r2SCAN run on Sn3Ge3Si [Imm2] finished: a = 4.250 Å, lattice parameter b = 4.274 Å, lattice parameter c = 42.35 Å
PBEsol run on Ti2NbCo6Al3 [Pmm2], Mg-for-Ti substitution (next to 4 Al and 8 Co), 1/8 substitution finished: density of states N(E) averaged over approximately E_F ± 0.4 eV = 0.695 states/eV per atom